First-principles data

Formula & Space group & System & Method & Result \\
\hline
Ca2Sc2AlSe6 & C2/m & - & r2SCAN+D3(BJ)-ATM & DOS within ~0.4 eV of E$_{F}$ 0.352 states/eV per atom; formation energy referenced to the C2/m phases of Ca$_{2}$Sc$_{3}$Se$_{6}$ and Ca$_{2}$Al$_{3}$Se$_{6}$ 5.878 meV atom⁻¹ \\
monoclinic lutetium orthoniobate (LuNbO$_{4}$) & C2/m & (110) surface, 11.3 Å film & DFT (r2SCAN) & surface energy 0.70 J m⁻² \\